[r2SCAN with spin–orbit coupling] ZrVZn4 (space group F-43m): m_orb(V) for M ∥ a = -0.036 μB
[r²SCAN] Ag5Al7 (space group Amm2, #38): bulk modulus K = 99 GPa
[r2SCAN+rVV10] Sr3SnSe4 (space group Pmm2): conduction-band effective mass along c = 0.15 m_0, electron effective mass along a = 0.30 m_0, electron m* (∥ b) = 15 m_0
[r²SCAN] Sr2ErReO6 (space group Fm-3m, #225): Fermi-level density of states = 0.33 per eV per atom
[r2SCAN+rVV10] Tl2O (space group R-3m): EFG tensor eigenvalue V_zz for O = -1.34 ×10²¹ V/m², (V_xx − V_yy)/V_zz at the O site = 0.00, abs(C_Q) for O = 0.826 MHz, highest-frequency O NQR line = 0.248 MHz
[r²SCAN] K4SrPu3O12 (space group Im-3m, #229): energy above the convex hull = 0.0 meV/atom, atomization energy per atom = 5.09 eV per atom, theoretical density = 6.08 g cm⁻³, formation enthalpy with spin-orbit coupling = -2.714 eV per atom
[r2SCAN+rVV10] Na2YGaI6 (space group R3, #146): Y–I nearest-neighbor distance = 3.02 Å, Na–I nearest-neighbor distance = 3.13 Å, Ga–I nearest-neighbor distance = 3.17 Å
[r²SCAN] Y2Pt3Al (space group P6_3/mmc, #194): CIELAB lightness L* = 77, colour parameter a* = 3, colour coordinate b* = 2, colour coordinate C* (CIELAB) = 4